{"compound": "clean RuAl(110) slab", "system": "surface Ru atom (bonded to 6 Al and 4 Ru, and to Cl of the adsorbate; 0.2 Å above the adsorbate-free surface's top heavy atom; one of 4 alike) beside intact adsorbed WCl5, coverage 1.00 per nm²", "method": "RPBE ΔSCF on r2SCAN+rVV10 geometries", "remark": "its lab check passed, but had no case like this; its calibration, in a metal, may not carry over; at best metastable, as a reacted form is lower", "Fermi-referenced Ru 3d5/2 XPS binding energy calibrated to a single measured peak [eV]": 278.93}
{"compound": "clean Ru(0001)", "system": "surface Ru atom (bonded to H and 9 Ru; level with the adsorbate-free surface's top heavy atom; one of 4 alike) beside reacted SiH2I2 (split into Si (on Ru), 2 × H (on Ru) and 2 × I (on Ru)), coverage 0.99 per nm²", "method": "PBEsol ΔSCF on r2SCAN+rVV10 geometries", "remark": "its lab check passed, but had no case like this; other products may be lower", "Fermi-referenced Ru 3d5/2 XPS binding energy calibrated to a single measured peak [eV]": 279.67, "Ru 3d5/2 CLS relative to the substrate component [eV]": -0.32}